We ran PET-OMAD-S (machine-learned potential) on Rh<sub>3</sub>ReAs<sub>4</sub> (No. 6) (-1% biaxial strain in the (001) plane) and found that its mean atomic volume is 15.3 Å³ per atom. We ran LDA (VWN) on TaCoSi (No. 216) and found that its calculated E<sub>g</sub>^dir is 1.560 eV.